We ran PBEsol on MnLiNa2H6 (P-3m1, trigonal) and found that its net magnetic moment is 0.20 μB per atom.

When Ni2AgIO6 (R3, rhombohedral) (+2% biaxial strain in the (0001) plane) is calculated with vdW-DF-cx (remark: not the ground state), the net magnetic moment is 0.40 μB per atom.

When Pt2CoPd (P4/mmm, tetragonal) is calculated with AM05+SOC, the net magnetic moment is 0.71 μB per atom.

We ran HSE06 on CoNi3 (P63/mmc, hexagonal) (+1.2% biaxial strain in the (0001) plane) and found that its net magnetic moment is 1.09 μB per atom. In the lab, unstrained Co0.25Ni0.75 (alloy, Fm-3m) shows a saturation moment per atom of 0.89 μB.

We ran rev-vdW-DF2 on ordered VMoSe0.5Te3.5 (P3m1, trigonal) and found that its net magnetic moment is 0.14 μB per atom.

When Ga3Np (P4/mmm, tetragonal) (+2.25% uniaxial strain along [110]) is calculated with HSE06 (remark: not the ground state), the net magnetic moment is 0.00 μB per atom.

We ran r2SCAN on Co7Cu (P-6m2, hexagonal) and found that its net magnetic moment is 1.56 μB per atom.

We ran PBEsol on VAu2BaSe4 (I222, orthorhombic) (spins alternating (001) planes) and found that its net magnetic moment is 0.00 μB per atom.

We ran PBEsol on Co4Ga3Pb (P4/mmm) and found that its net magnetic moment is 0.10 μB per atom.

When spinel Cr2CuTe4 (spins up-up-down-down) is calculated with HSE06, the net magnetic moment is 0.00 μB per atom. Experiment gives Cr2CuTe4 (spinel, Fd-3m) a saturation moment per atom of 0.704 μB (4 K).

When L21 AlCo2Ti is calculated with HSE06 (remark: doubtful), the net magnetic moment is 0.25 μB per atom. Measurements on it find a saturation moment per atom of 0.185 μB (L2_1 Heusler).

We ran BEEF-vdW on PtCr (Pmma, orthorhombic) and found that its net magnetic moment is 0.00 μB per atom.